At the LDA level, monoclinic Zr₅O₂N [C2/c] shows an incompressibility of 198 GPa.